DFT results

The cell's unreacted Si-H bonds (7, held in place) around the step SiHCl3(g) → SiCl3* + H* (at two bonded surface atoms (bare Si and bare Si)) on Si(110) with adsorbed H covering the rest of the surface (1.3 nm² cell) was studied in PBEsol Born charges (remark: not checked against measurements; rough, from few k-points), where its total integrated IR intensity of their stretching bands before the step (out-of-plane polarization) equals 50 km/mol. Within PBEsol Born charges, the cell's unreacted Ge-H bonds (9, held in place) around the step GeH3* → GeH* + H2(g) (at two bonded surface atoms (Ge-GeH3 and Ge-H)) on otherwise H-covered Ge(110) (1.4 nm² cell) (remark: not checked against measurements; the product may have lower forms; rough, from few k-points) is found to have a total IR int. of their str. modes (after step, out-of-plane E-field) of 98 km/mol. Within PBEsol Born charges, the cell's unreacted O-H bonds (4, held in place) around the step O-H* + Si(nPr)Cl3 → O-Si(nPr)Cl2* + HCl on amorphous SiO2 surface carrying 4.1 × 10¹⁴ OH/cm² (1.5 nm² cell) (remark: not checked against measurements; one small patch, and a learned potential made the glass; rough, from few k-points) is found to have a total integrated IR intensity of their stretching bands before the step (out-of-plane polarization) of 34 km/mol. The cell's unreacted O-H bonds (15, held in place) around the step O-H* + Hf(MeCp)2Me(OMe) → O-Hf(MeCp)2(OMe)* + CH4 on hydroxylated α-Al2O3(0001), with 15.3 bridging OH per nm² (1.4 nm² cell) was studied in PBEsol Born charges (remark: not checked against measurements; rough, from few k-points), where its total integrated IR intensity of their stretching bands before the step (out-of-plane polarization) equals 101 km/mol.